DFT results

Formula  Space group  Functional  Electron mass (at 13° from the normal to the bc plane) [m_e]  Electron mass (along b) [m_e]  Electron mass (at 13° from c) [m_e]
Zr2NiPtSn2  Pm  r2SCAN meta-GGA  0.55  0.95  1.1